Al3 Pt1 Ti2 [P3m1] | r2SCAN meta-GGA (remark: without LO-TO splitting) | ω_max(Γ): 363 cm-1
HfPdZn2 [F-43m] | PET-OMat-S (machine-learned potential) (remark: without LO-TO splitting) | ω_max(Γ): 173 cm-1
BClBrI [P21/m], at 2 GPa | HSE06+D3 | distance from B to its farthest first-shell neighbor: 2.099 Å | volumetric strain: -22.07 %
Hf2Ta3Pt [R-3m] | MS2 (remark: doubtful: it includes the strain energy of another functional's geometry) | E_f: -0.35 eV per atom